We ran DFT-r2SCAN on monoclinic Ni2Y4Zn3 (space group P2/m, #10) and found that its states at the Fermi level is 0.63 per eV per atom.
When PuGa2 (space group P6/mmm) is calculated with DFT-r2SCAN, the states at the Fermi level is 0.74 per eV per atom.